Calculated properties

Formula & Theory & Remark & Result \\
\hline
MoSTe/PtSeTe vdW heterojunction & r²SCAN+rVV10 with HSE06 band edges & this method failed a lab check: barrier for holes & valence band offset of PtSeTe with respect to MoSTe 0.00505 eV \\
MoS2/ZrNBr vdW heterojunction & r²SCAN+rVV10 with HSE06 band edges & this method failed a lab check: barrier for holes & valence band offset of ZrNBr with respect to MoS2 -0.764 eV \\
TeO2/InSe vdW heterojunction & r²SCAN+rVV10 with HSE06 band edges & this method failed a lab check: barrier for holes & valence band offset of InSe with respect to TeO2 0.159 eV \\
HfSe3/HfNCl vdW heterojunction & r²SCAN+rVV10 with HSE06 band edges & this method failed a lab check: barrier for holes & valence band offset of HfNCl with respect to HfSe3 -1.80 eV \\
WSTe/MoSeTe vdW heterojunction & r²SCAN+rVV10 with HSE06 band edges & this method failed a lab check: barrier for holes & valence band offset of MoSeTe with respect to WSTe -0.360 eV \\
MoxW1−xSe2 (x = 0.5)/PtSe2 vdW heterojunction & r²SCAN+rVV10 with HSE06 band edges & this method failed a lab check: barrier for holes & valence band offset of PtSe2 with respect to Mo0.5W0.5Se2 -0.380 eV \\
BiClTe/SnSe2 vdW heterojunction & r²SCAN+rVV10 with HSE06 band edges & this method failed a lab check: barrier for holes & valence band offset of SnSe2 with respect to BiClTe -0.466 eV \\
BiBrTe/antimonene vdW heterojunction & r²SCAN+rVV10 with HSE06 band edges & this method failed a lab check: barrier for holes & valence band offset of antimonene with respect to BiBrTe 1.02 eV \\
MoxW1−xS2 (x = 0.25)/PtSeTe vdW heterojunction & r²SCAN+rVV10 with HSE06 band edges & this method failed a lab check: barrier for holes & valence band offset of PtSeTe with respect to Mo0.25W0.75S2 1.06 eV \\
phosphorene/PtTe2 vdW heterojunction & r²SCAN+rVV10 with HSE06 band edges & this method failed a lab check: barrier for holes & valence band offset of PtTe2 with respect to phosphorene 0.730 eV \\
PtTeSe/PtS2 vdW heterojunction & r²SCAN+rVV10 with HSE06 band edges & this method failed a lab check: barrier for holes & valence band offset of PtS2 with respect to PtTeSe -1.25 eV \\
InOBr on phosphorene & r²SCAN+rVV10 with HSE06 band edges & this method failed a lab check: barrier for holes & valence band offset of phosphorene with respect to InOBr 2.56 eV \\
PtTe2/PtSTe vdW heterojunction & r²SCAN+rVV10 with HSE06 band edges & this method failed a lab check: barrier for holes & valence band offset of PtSTe with respect to PtTe2 -0.507 eV \\
MoSi2N4 on GaSe & r²SCAN+rVV10 with HSE06 band edges & this method failed a lab check: barrier for holes & valence band offset of GaSe with respect to MoSi2N4 -0.340 eV \\
BiOCl/MoxW1−xS2 (x = 0.25) vdW heterojunction & r²SCAN+rVV10 with HSE06 band edges & this method failed a lab check: barrier for holes & valence band offset of Mo0.25W0.75S2 with respect to BiOCl 2.22 eV \\
ZrS2 on PtSe2 & r²SCAN+rVV10 with HSE06 band edges & this method failed a lab check: barrier for holes & valence band offset of PtSe2 with respect to ZrS2 1.06 eV \\
CaI2/GeI2 vdW heterojunction & r²SCAN+rVV10 with HSE06 band edges & this method failed a lab check: barrier for holes & valence band offset of GeI2 with respect to CaI2 0.832 eV \\
Ca(OH)2 on WSe2 & r²SCAN+rVV10 with HSE06 band edges & this method failed a lab check: barrier for holes & valence band offset of WSe2 with respect to Ca(OH)2 0.907 eV \\
GaGeTe/MoxW1−xS2 (x = 0.25) vdW heterojunction & r²SCAN+rVV10 with HSE06 band edges & this method failed a lab check: barrier for holes & valence band offset of Mo0.25W0.75S2 with respect to GaGeTe -0.630 eV \\
GeSe/HfNBr vdW heterojunction & r²SCAN+rVV10 with HSE06 band edges & this method failed a lab check: barrier for holes & valence band offset of HfNBr with respect to GeSe -2.04 eV \\
YOBr on In2Se3-tet & r²SCAN+rVV10 with HSE06 band edges & this method failed a lab check: barrier for holes & valence band offset of In2Se3-tet with respect to YOBr 2.55 eV \\
LaOCl/Cu2WS4 vdW heterojunction & r²SCAN+rVV10 with HSE06 band edges & this method failed a lab check: barrier for holes & valence band offset of Cu2WS4 with respect to LaOCl 1.68 eV \\
MgAl2S4 on HfS3 & r²SCAN+rVV10 with HSE06 band edges & this method failed a lab check: barrier for holes & valence band offset of HfS3 with respect to MgAl2S4 -0.635 eV \\
MoSTe on PtTe2 & r²SCAN+rVV10 with HSE06 band edges & this method failed a lab check: barrier for holes & valence band offset of PtTe2 with respect to MoSTe 0.293 eV \\
HfNBr/ZrNCl vdW heterojunction & r²SCAN+rVV10 with HSE06 band edges & this method failed a lab check: barrier for holes & valence band offset of ZrNCl with respect to HfNBr -0.433 eV \\
In2Se3-oct/PtTeS vdW heterojunction & r²SCAN+rVV10 with HSE06 band edges & this method failed a lab check: barrier for holes & valence band offset of PtTeS with respect to In2Se3-oct 0.482 eV \\
PbI2/HfSSe vdW heterojunction & r²SCAN+rVV10 with HSE06 band edges & this method failed a lab check: barrier for holes & valence band offset of HfSSe with respect to PbI2 0.590 eV \\
HgI2/Cu2WS4 vdW heterojunction & r²SCAN+rVV10 with HSE06 band edges & this method failed a lab check: barrier for holes & valence band offset of Cu2WS4 with respect to HgI2 0.115 eV \\
WSe2/GaS vdW heterojunction & r²SCAN+rVV10 with HSE06 band edges & this method failed a lab check: barrier for holes & valence band offset of GaS with respect to WSe2 -1.58 eV \\
ZrSe3 on Bi2Te2S & r²SCAN+rVV10 with HSE06 band edges & this method failed a lab check: barrier for holes & valence band offset of Bi2Te2S with respect to ZrSe3 0.135 eV \\
In2Se3-oct on WTe2 & r²SCAN+rVV10 with HSE06 band edges & unreliable, as it has next to no gap; this method failed a lab check: barrier for holes & valence band offset of WTe2 with respect to In2Se3-oct 1.42 eV \\
WSSe/HfSeS vdW heterojunction & r²SCAN+rVV10 with HSE06 band edges & this method failed a lab check: barrier for holes & valence band offset of HfSeS with respect to WSSe -0.897 eV \\